{"formula": "PtNi₂Te₃Se₂S", "sg": "P1", "xc": "r²SCAN+rVV10", "average bond length from S to its 3 closest atoms [Å]": 2.374}
{"formula": "Zr2Ti2Te3Se4S", "sg": "Pm", "xc": "r²SCAN+D3(BJ)", "average bond length from S to its 3 closest atoms [Å]": 2.489, "average bond length from Te to its 3 closest atoms [Å]": 2.853}
{"formula": "Ta2WS6", "sg": "C2/m", "xc": "r²SCAN+D3(BJ)", "average bond length from S to its 3 closest atoms [Å]": 2.459}
{"formula": "Mo3S4Te2", "sg": "Cm", "xc": "r²SCAN+rVV10", "average bond length from S to its 3 closest atoms [Å]": 2.414}